First-principles data

hexagonal diamond Si (P63/mmc), Si vacancy
functional: r2SCAN with HSE06 band edges
remark: In silicon so small a cell misses the pairing of the vacancy's bonds, so +1 comes out stable, which it isn't, and in r2SCAN the levels were 0.4 eV off
ZPL (e⁻ capture at q = 0): 0.50 eV
reorganization energy for electron capture by the q = 0 defect: 0.13 eV
mean energy of the phonons coupled to electron capture by a center of charge 0: 32 meV
S (Huang–Rhys, lower bound) for e⁻ capture at q = 0: 4.1
classical energy barrier to non-radiative electron capture by the defect in charge state 0: 0.27 eV
luminescence peak if a centre of charge 0 captures an electron radiatively: 0.37 eV